* Ca2Pt3AuAl4 [P-4m2]: r2SCAN DOS at the Fermi level 0.48 per eV per atom
* orthorhombic Au1 P1 Zr3 [Cmcm]: r2SCAN formation energy per atom -0.90 eV per atom
* monoclinic Cs3 Ho1 S6 Y2 [C2/m]: r2SCAN+rVV10 shifted to the HSE06 gap refractive index n for 589 nm light polarised normal to (001) 2.22, na(589 nm) 2.28, n (E ∥ b, λ = 589 nm) 2.28
* monoclinic Mg8 Pd2 Zn1 [C2/m]: r2SCAN size of the Zn NMR quadrupolar coupling CQ 8.01 MHz, highest nuclear quadrupole resonance frequency of zinc 2.26 MHz